Calculated properties

According to r2SCAN meta-GGA, a neutral V(N) center in Li4Mg2HfZr3N8 (space group R-3m, No. 166) has a change of the net moment by a vacancy of 0.00 μB.
At the r2SCAN meta-GGA level, the (130) surface of Ta3GaN (space group Cmcm) shows an adsorption energy of whole H2O in r2SCAN of -0.80 eV.
When HfN (cubic, Fm-3m) is measured, the shear modulus is 202 GPa. When HfN (fcc, Fm-3m) is measured, the Young's modulus is 530 GPa. At the DFT (PBEsol) level, HfN (space group P63/mmc, No. 194) shows a shear modulus of 188 GPa and a Young's modulus of 462 GPa.
According to r2SCAN+rVV10, Ba3Pb2(BO3)3Br (space group C2221) has a formation energy of -2.61 eV per atom.
According to a fit to the RPA's screening (on r2SCAN's bands), ZnGa2SnAs2P2 (space group C2, No. 5) has an inverse range of the screening of 1.21 Å⁻¹.
At the r2SCAN+U+rVV10 level, the (120) surface of CuSiO3 (space group P4/m) shows a surface energy of 0.24 J/m².
At the r2SCAN meta-GGA level, CaAl2O4 (space group Fd-3m) shows a net magnetic moment of 0.00 μB per atom.
According to r2SCAN meta-GGA, AgCu3O4 (space group P-6m2, No. 187) has a volume of 11.2 Å³ per atom.
At the HSE06 hybrid DFT level, BaTiN2 (space group P3121, No. 152) shows a computed least direct gap of 2.48 eV.
At the PET-MAD corrected by r2SCAN, by classical dynamics level, Cu2HfS3 (space group P31c, No. 159) (element: Cu, temperature: 600, vacancies: 0) (remark: from a line fitted to a curved Arrhenius plot) shows an activation energy of Cu's diffusion in the perfect crystal, in dynamics under a potential corrected by DFT of 0.72 eV.
According to r2SCAN meta-GGA, the (010) surface of Mg14Cd6Zn14TeSe35 (space group Cm) has a surface energy of 0.35 J/m².
At the r2SCAN meta-GGA level, LaLu(BO3)2 (space group Pmc21, No. 26) shows a net magnetic moment of 0.00 μB per atom.
When Zn (phase not stated) is measured, the mean surface energy is 0.83 J/m² (high temperature, printed temperature unit doubtful). At the r2SCAN+rVV10 level, Zn (space group P63/mmc) (face: (0 0 1)) (remark: with most of the surface rearranged) shows a mean surface energy of the equilibrium shape of 0.81 J/m², a share of the equilibrium shape on its main form of face of 42 %, a flatness of the equilibrium shape of 1.53, an elongation of the equilibrium shape of 1, a sphericity of the equilibrium shape of 0.89 and a formation energy of a 5 nm particle of 0.108 eV per atom.
At the r2SCAN meta-GGA level, the (1 1 1) surface plane of CuSe (space group F-43m, No. 216) shows a surface energy of 0.40 J/m².
According to HSE06 hybrid DFT, Cs3Tb2Te2BrCl4 (space group Pmmn, No. 59) (remark: 4f levels left out) has a computed least direct gap of 2.69 eV.
At the HSE06+D3 level, Ga2TeSe (space group Pmma, No. 51) shows a volume of 26.1 Å³ per atom.